Computed values

When TlP$_2$ON$_3$ [Ima2] is calculated with r2SCAN, the crystal density is 5.69 g/cm³, the ΔE vs. competing phases is 16 meV per atom and the atomisation energy per atom is 4.53 eV per atom.
When Bi2Ge2Sb2Se3 [P-3m1] is calculated with r²SCAN+D4, the crystal density is 6.53 g/cm³ and the DOS at the Fermi level is 0.008 per eV per atom.
When KTiO2 [R-3m] is calculated with PBEsol, the crystal density is 4.11 g/cm³ and the DOS at the Fermi level is 0.56 per eV per atom.
We ran PBEsol on KCo$_2$As$_2$ [I4/mmm] and found that its crystal density is 5.48 g/cm³ and its DOS at the Fermi level is 0.38 per eV per atom.
We ran r²SCAN+rVV10 on TlLaCd$_3$Se$_5$ [P3m1] and found that its crystal density is 5.99 g/cm³, its ΔE vs. competing phases is 35 meV per atom and its atomisation energy per atom is 3.47 eV per atom.
When NaSnS2 [R-3m] is calculated with r2SCAN, the crystal density is 3.87 g/cm³, the ΔE vs. competing phases is 89 meV per atom and the DOS at the Fermi level is 0.58 per eV per atom.
When Lu$_2$Ir$_2$Si [Immm] is calculated with r²SCAN+rVV10, the crystal density is 13.68 g/cm³, the ΔE vs. competing phases is 86 meV per atom, the atomisation energy per atom is 6.87 eV per atom and the DOS at the Fermi level is 0.59 per eV per atom.
We ran r2SCAN on NbAu2 [Immm] and found that its crystal density is 15.62 g/cm³, its atomisation energy per atom is 4.55 eV per atom and its DOS at the Fermi level is 0.403 per eV per atom.
We ran r²SCAN+rVV10 on KYHgTe$_3$ [Cmcm] and found that its crystal density is 5.88 g/cm³, its ΔE vs. competing phases is 16 meV per atom and its atomisation energy per atom is 3.40 eV per atom.
We ran r²SCAN+rVV10 on NaSnBr3 [R3c] and found that its crystal density is 3.91 g/cm³, its ΔE vs. competing phases is 32 meV per atom and its atomisation energy per atom is 3.00 eV per atom.
We ran r²SCAN+rVV10 on YTi$_2$Ga$_4$ [I4/mmm] and found that its crystal density is 6.28 g/cm³, its ΔE vs. competing phases is 24 meV per atom, its atomisation energy per atom is 4.38 eV per atom and its DOS at the Fermi level is 0.51 per eV per atom.
We ran optB86b-vdW on indium oxide bromide [Pmmn] and found that its crystal density is 5.39 g/cm³ and its ΔE vs. competing phases is 0 meV per atom.